compound  case  functional  remark  defect level (0/-1) above EV of a-Si3N4 [eV]  defect level (-1/-2) above EV of a-Si3N4 [eV]
O vacancy near the interface of SiO2 on Si3N4 (model 2)  at a depth of 1.3 Å in amorphous SiO2 from interface 1, 2-fold coordinated by Si  r2SCAN  one site in one model; includes a wider rearrangement of the stack; the same calculation in HSE06 missed its lab check  2.54  3.20